| Formula | Symmetry | Functional | Result |
|---|---|---|---|
| HfZrAu6 | Pmm2 | r2SCAN | colour CIELAB (L*) 76; colour CIELAB (a*) -1; colour CIELAB (b*) 6; colour CIELAB (C*) 6 |
| CaSr5Br12 | #12 | HSE06 | theoretical band gap with spin-orbit coupling 5.44 eV |